DFT results

- amorphous Si3N4 with 4.3 NH2 and 4.3 NH per nm², reaction N-H* + HfCp2Cl2 → N-Hf(C5H5)2Cl* + HCl (HfCp2Cl2 = dichlorobis(cyclopentadienyl)hafnium), 1.16 nm² cell, gas at 10 Pa: transition-state theory on ωB97M-V//r2SCAN+rVV10 (remark: r2SCAN+rVV10 missed its lab check on sticking probabilities; its edge-sharing tetrahedra may be unusually reactive; one patch of a glass that a learned potential made; the adsorbed and transition states count from slightly different forms of the surface; the slab has a lower form) Arrhenius activation energy of the surface reaction starting from the adsorbed state at 250 °C 0.96 eV, base-10 logarithm of the unimolecular rate constant from the adsorbed state in s⁻¹ at 250 °C 2.2
- amorphous SiO2 with 4.1 OH/nm², reaction O-[C3H9Si]* + MoCp2H2 → O-MoH(C5H5)2* + [C3H9Si]H (MoCp2H2 = bis(cyclopentadienyl)dihydridomolybdenum) at a full inhibitor layer of (dimethylamino)trimethylsilane (bound by SiMe3(NMe2) + H* → SiC3H9* + C2H7N; 2.8 per nm²), 1.45 nm² cell, gas at 10 Pa: transition-state theory on ωB97M-V//r2SCAN+rVV10 (remark: not checked against measurements; a spectator ligand has slipped on or left its metal; one patch of a glass that a learned potential made; the slab has a lower form; with estimated vibrations) Arrhenius activation energy of the surface reaction starting from the adsorbed state at 250 °C 3.66 eV, base-10 logarithm of the unimolecular rate constant from the adsorbed state in s⁻¹ at 250 °C -22.5, log10 of the reverse rate constant in s⁻¹ at 250 °C -5.3, log10 γ (γ = reaction probability per collision) at 250 °C -33.7
- amorphous Al2O3 with 7.2 OH per nm², reaction [C6H6N]* + Mo(CO)6 → [C6H6N]Mo(CO)5* + CO at a full inhibitor layer of aniline (bound by aniline + OH* → C6H6N* + H2O; 4.5 per nm²), less one molecule per cell,, 1.11 nm² cell, gas at 10 Pa: transition-state theory on HSE06-D3(BJ)//r2SCAN+rVV10 (remark: not checked against measurements; one patch of a glass that a learned potential made; the slab has a lower form; with estimated vibrations) Arrhenius activation energy of the surface reaction starting from the adsorbed state at 250 °C 1.84 eV, base-10 logarithm of the unimolecular rate constant from the adsorbed state in s⁻¹ at 250 °C -5.5, log10 of the reverse rate constant in s⁻¹ at 250 °C 5.5, log10 γ (γ = reaction probability per collision) at 250 °C -17.5
- Ru (0001), bare, reaction RuO4 → RuO3* + O* at a full inhibitor layer of CF3COOH (bound by CF3COOH → C2O2F3* + ½ H2; 6.3 per nm²), less one molecule per cell,, 1.57 nm² cell, gas at 10 Pa: transition-state theory on rev-vdW-DF2//r2SCAN+rVV10 (remark: not checked against measurements; from a constrained structure, not a true saddle; the inhibitors move aside, over an unknown barrier; the rate leaves out the wait in a deeper state, so may be far too fast; the top may be a constrained point on the way into the layer; with estimated vibrations) Arrhenius activation energy of the surface reaction starting from the adsorbed state at 250 °C 1.10 eV, base-10 logarithm of the unimolecular rate constant from the adsorbed state in s⁻¹ at 250 °C 1.4, log10 of the reverse rate constant in s⁻¹ at 250 °C -35.0, log10 γ (γ = reaction probability per collision) at 250 °C -13.3
- bare W(110), reaction Hf(NMe2)4 → C8H23HfN4* + H* (by C-H scission; Hf(NMe2)4 = tetrakis(dimethylamido)hafnium) at a full inhibitor layer of butylamine (bound by BuNH2 → C4H10N* + ½ H2; 6.1 per nm²), less one molecule per cell,, 1.48 nm² cell, gas at 10 Pa: transition-state theory on optB88-vdW//r2SCAN+rVV10 (remark: not checked against measurements; from a constrained structure, not a true saddle; with estimated vibrations) Arrhenius activation energy of the surface reaction starting from the adsorbed state at 250 °C 5.24 eV, base-10 logarithm of the unimolecular rate constant from the adsorbed state in s⁻¹ at 250 °C -42.0, log10 γ (γ = reaction probability per collision) at 250 °C -54.2
- pristine (100) surface of TiN, reaction [C5H7O2]* + Mo(PhEt)2 → [C5H7O2]Mo(PhEt)* + PhEt (Mo(PhEt)2 = bis(ethylbenzene)molybdenum) at a full inhibitor layer of acetylacetone (enol) (bound by Hacac → C5H7O2* + ½ H2; 3.4 per nm²), 1.78 nm² cell, gas at 10 Pa: transition-state theory on r2SCAN+rVV10 (remark: not checked against measurements; a higher saddle may lie on the way; from a constrained structure, not a true saddle; with estimated vibrations) Arrhenius activation energy of the surface reaction starting from the adsorbed state at 250 °C 4.18 eV, log10 of the prefactor of the reaction from the adsorbed state in s⁻¹ at 250 °C 12.8, base-10 logarithm of the unimolecular rate constant from the adsorbed state in s⁻¹ at 250 °C -27.4, log10 γ (γ = reaction probability per collision) at 250 °C -40.5
- bare amorphous HfO2 surface, reaction aniline → NHPh* + H* (by N-H scission), 1.19 nm² cell, gas at 10 Pa: transition-state theory on optB88-vdW//r2SCAN+rVV10 (remark: r2SCAN+rVV10 missed its lab check on sticking probabilities; one patch of a glass that a learned potential made) Arrhenius activation energy of the surface reaction starting from the adsorbed state at 250 °C 0.47 eV, base-10 logarithm of the unimolecular rate constant from the adsorbed state in s⁻¹ at 250 °C 8.6, log10 of the reverse rate constant in s⁻¹ at 250 °C 9.7, log10 of the forward rate per site in s⁻¹ at 250 °C, ignoring the reverse reaction 4.4